In4As2Se3 (P1) was studied in r²SCAN, where its volume equals 29 Å³/atom. TlSr2NbO6 (R-3) was studied in HSE, where its volume equals 14 Å³/atom.